DFT results

r²SCAN+rVV10 predicts that the tetragonal polymorph of ZrO2 (P42/nmc) with 12.5% of its cation sites taken by Ga and 12.5% by Ta (fully relaxed Zr24Ga4Ta4O64 supercell, one special quasi-random structure) (remark: not checked against measurements; the tetragonal cell is distorted, and is tetragonal only on average) has a mean optical permittivity of 5.03.